Simulation summary

| Crystal | Space group | Case | Method | Remark | Result |
|---|---|---|---|---|---|
| CdB2GeO6 | R-3 | - | r2SCAN+rVV10 | - | V/N 9.6 Å³/atom |
| ZnCs2Cl4 | I4/mmm | - | BEEF-vdW | - | effective mass of electrons 0.56 mₑ |
| ordered Mg0.2Zn0.8Se0.6Te0.4 | R3m | +2% biaxial strain parallel to (0001) | HSE06 | - | calculated band gap 1.57 eV |
| CuYTe2 | P2/m | - | PBEsol | - | E_f -0.89 eV atom⁻¹ |
| GaLaY2N | P4/mmm | - | r2SCAN+SOC | - | E_f -1.04 eV atom⁻¹ |
| ordered Rb1.5K0.5S | P-4m2 | - | SCAN+rVV10 | - | effective mass of electrons 0.36 mₑ |
| Lu2SrSe4 | Fd-3m | - | TASK | - | calculated band gap 3.75 eV |
| Mg7CaO8 | P3m1 | - | evGW0@r2SCAN | - | calculated lowest direct band-gap energy E_dir 6.029 eV |
| Pt5Ir | C2/m | - | PBEsol | - | calculated band gap 0.00 eV |
| AcRhH6 | R-3m | - | TASK | - | direction-averaged hole mass mh (harmonic mean) 0.518 mₑ |
| MoP2 | C2/m | at 12 GPa | PBEsol | - | lowest Γ-point phonon frequency excluding acoustic modes (imaginary reported as negative) 192.2 1/cm |
| HfAgIn | P63/mmc | - | r²SCAN | - | D_calc 11.08 g/cm³; average nearest-neighbor distance ⟨dNN⟩ 2.854 Å; lattice parameter a 4.745 Å; c-axis length 6.167 Å; mean distance between the silver site and the 11 closest atoms 3.022 Å |
| V3ScO6 | R3 | - | BLYP | - | average DOS within approximately ±0.4 eV of the Fermi level 0.622 states/eV per atom; spin polarization near the Fermi level 95.81 %; largest atomic spin magnetic moment 1.857 μB |
| GeIBr | C2/m | - | vdW-DF2 | - | calculated band gap 1.98 eV |
| InIr2Zr | Pmmm | - | LDA | - | average DOS within approximately ±0.2 eV of the Fermi level 0.288 states/eV per atom; mean carrier speed at the Fermi energy 6.667 10⁵ m/s |
| Ca4PTe2Cl | I4/mmm | - | r2SCAN50 | - | calculated band gap 4.81 eV |
| ordered MgAs0.5P3.5 | P1 | - | PET-MAD-S 1.6 (machine-learned potential) | - | lowest Γ-point phonon frequency excluding acoustic modes (imaginary reported as negative) 107.0 1/cm |
| BaBi2Al2O7 | R32 | +1.5% biaxial strain in the (0001) plane | PBEsol | without LO-TO splitting | highest-frequency Γ mode without LO–TO splitting 928 1/cm |
| TiNi martensite | - | +3.6% [100]/[010] shear strain | PBEsol | doubtful: it relaxed to a cell whose proportions differ from the given one's by over 8% | average DOS within approximately ±0.2 eV of the Fermi level 0.702 states/eV per atom; mean carrier speed at the Fermi energy 2.039 10⁵ m/s; energy difference ΔE with respect to the unstrained lattice 5.019 meV atom⁻¹; σ_shear 3.332 GPa |
| Sc2InYTe2 | P4mm | -0.8% biaxial strain parallel to (001) | PET-OMat-S (machine-learned potential) | - | V/N 26.6 Å³/atom |
| NbRb3SeTe3 | R3m | +2.4% biaxial strain parallel to (0001) | r²SCAN | without LO-TO splitting | highest-frequency Γ mode without LO–TO splitting 318 1/cm |
| AlAuNb | P-6m2 | - | r²SCAN | - | basal-plane ρλ 15.87 10⁻¹⁶ Ω m²; ρ × λ parallel to the c axis 19.04 10⁻¹⁶ Ω m²; relative energy vs. the P63/mmc polymorph 33.18 meV atom⁻¹ |
| NaRhSe2 | P-3m1 | - | PBEsol | - | bulk modulus K 60 GPa |
| Sc3Ru2Cu | Cmmm | - | r2SCAN+rVV10 | - | E_f -0.54 eV atom⁻¹ |